DFT results

1. TaNbCu₃Ru₃ (space group P4mm): PET-OMAD-S (machine-learned potential) formation energy from the elements -0.04 eV atom⁻¹
2. Ca₆S₅Se (space group C2/m): evGW0@r2SCAN theoretical band-gap energy 4.45 eV
3. InGaAlN₃ (space group P3m1): PBEsol C33 363.8 GPa, C44 67.12 GPa, isotropic Poisson ratio (VRH) 0.291, Vickers hardness predicted by an empirical model 12.36 GPa, longitudinal sound speed in the polycrystalline material 7.005 km s⁻¹, polycrystalline transverse sound velocity 3.802 km s⁻¹
4. CoNi₅ (space group P4/mmm), -0.8% [110] uniaxial strain: r2SCAN D(E) averaged from about 0.2 eV below to about 0.2 eV above EF 1.062 states/eV per atom, spin polarization near EF -75.81 %, largest atomic spin magnetic moment 1.983 μ_B, ΔE vs. the undeformed cell 0.360 meV atom⁻¹, longitudinal stress in uniaxial tension (+) or compression (−) -1.268 GPa
5. Ge₂Nb₂O₇ (space group C2/m): PBEsol lowest optical phonon frequency at Γ (imaginary shown as negative) -115.2 1/cm, relative permittivity εr (electronic contribution, averaged over directions) 7.077, polarization-averaged long-wavelength refractive index 2.660
6. NbLiCu₄ (space group F4̄3m): MS1 theoretical band-gap energy 0.00 eV
7. GaAl₃P₃Sb (space group Pmm2): HSE06 (remark: doubtful: it includes the strain energy of another functional's geometry) formation energy from the elements -0.51 eV atom⁻¹
8. V₅RhAl₂ (space group P4̄m2): PBEsol (remark: without LO-TO splitting) top zone-centre optical mode 391 1/cm